Task: estimate the r2SCAN+U result for tetragonal silver uranium fluoride AgUF6 (P4_2/mcm).
Answer: hole mass (in the ab plane) 6.2 m_e and hole mass (along c) 15 m_e

Task: estimate the r2SCAN meta-GGA result for cubic magnesium rhodium antimonide Mg4Rh7Sb6 (Im-3m).
Answer: electrons per atom (filled shells, Rh 4d) 8.6, band centre from the Fermi level (filled shells, Rh 4d) -2.76 eV, electrons per atom (filled shells, Sb 5s) 1.6, band centre from the Fermi level (filled shells, Sb 5s) -10.46 eV, electrons per atom (filled shells, Sb 5p) 3.6 and band centre from the Fermi level (filled shells, Sb 5p) -4.25 eV